DFT results

Formula; Symmetry; Case; Method; Remark; Result
ScAlO3 perovskite; Pnma; (100) surface, 5.2 Å film; rigid-ion Morse (force field); -; surface formation energy 2.1 J m⁻²
WRu6Al5; Cmmm; (010) surface, 6.3 Å film; r2SCAN; -; DOS within ~0.2 eV of E_F 0.625 states/eV per atom
Ga2NiIr2Zr3Mg; Amm2; -; PBEsol; -; formation energy per atom -0.7 eV per atom
Ga3PAs2; Cmc21; -; r2SCAN; -; formation energy per atom -0.5 eV per atom
GaIn3Cu2Te8; F222; -; MACE-MPA-0 (machine-learned potential); doubtful: it relaxed to a cell whose proportions differ from the given one's by over 8%; bulk elastic modulus 26 GPa
Tl2Cd3Sb3; P-1; P replacing Sb (next to 3 Cd and 1 Sb), substituted fraction x = 1/12; SCAN+rVV10; doubtful: it includes the strain energy of another functional's geometry; substitutional energy 0.1 eV
WTa2ZrC4; I-4m2; neutral missing W atom, 32-site supercell, all Δμ = 0 relative to the elemental phases; vdW-DF2; doubtful: it includes the strain energy of another functional's geometry; defect formation energy 1.1 eV
LiH2SeI; Pmma; neutral native H interstitial, supercell of 40 atoms; HSE06; -; "computed widest band gap in the vicinity of the Fermi level 2.386 eV; computed E_gap (HOMO-LUMO) 1.784 eV; total spin moment per cell 1 Bohr magnetons; highest spin moment of any atom 0.422 Bohr magnetons"